{"compound": "V2CSn MAX phase", "system": "(11-20) surface plane, 7.7 Å slab", "method": "HISS", "work function [eV]": 4.00}
{"compound": "Ba6O5F", "space_group": "C2/m", "system": "(0 1 0) surface plane, 11.6 Å slab", "method": "HSE", "work function [eV]": 2.55}
{"compound": "beta1-Ni3Si", "system": "(3 1 1) surface plane, 4.2 Å slab", "method": "HSE", "work function [eV]": 4.86}
{"compound": "Hf2Ni4ZnGa", "system": "film, in (10-10) orientation,, ~10 Å thick", "method": "MS-B86bl", "work function [eV]": 3.68}
{"compound": "Ta2RuCoSi2", "space_group": "R-3m", "system": "(11-20) surface plane, 5.9 Å slab", "method": "HSE", "work function [eV]": 4.46}
{"compound": "HfZrSbAs", "space_group": "P-3m1", "system": "(11-20) surface plane, 7.7 Å slab", "method": "GGA-PBEsol", "work function [eV]": 4.12}
{"compound": "Y3C", "space_group": "Immm", "system": "(0 1 0) surface plane, 9.9 Å slab", "method": "HSE", "work function [eV]": 2.61}
{"compound": "TiRhGe", "space_group": "P63/mmc", "system": "(11-20) surface, 8.6 Å film", "method": "HSE", "work function [eV]": 4.38}
{"compound": "Mg2Al2S2Se3", "system": "neutral aluminum-on-magnesium antisite defect in a sheet, 36 atoms per supercell", "method": "LDA", "work function [eV]": 3.28}
{"compound": "Au2AgZn", "space_group": "R-3m", "system": "(11-20) surface plane, 8.6 Å slab", "method": "HSE", "work function [eV]": 4.31}
{"compound": "SrMnGe", "space_group": "P4/nmm", "system": "(1 0 0) surface plane, 7.9 Å slab", "method": "GGA-PBEsol", "work function [eV]": 2.85}
{"compound": "Sc3Pd7", "space_group": "C2/m", "system": "(1 0 0) surface plane, 21.1 Å slab", "method": "r²SCAN", "work function [eV]": 3.62}
{"compound": "HfCoPt2", "space_group": "I4/mmm", "system": "(100) surface, 5.8 Å film", "method": "r²SCAN", "work function [eV]": 4.58}
{"compound": "CaPd2GaGe", "space_group": "P4/nmm", "system": "(1 0 0) surface plane, 8.3 Å slab", "method": "vdW-DF-cx", "work function [eV]": 3.59}
{"compound": "Fe3CoPt4", "space_group": "P4/mmm", "system": "(1 1 0) surface plane, 9.5 Å slab", "method": "HSE", "remark": "doubtful: the cells may be in different spin or electronic states, so their differences needn't come from the stated change", "work function [eV]": 4.60}
{"compound": "Ba3Pd2Cu2", "space_group": "C2/m", "system": "(0 1 0) surface plane, 8.7 Å slab", "method": "r²SCAN", "work function [eV]": 2.41}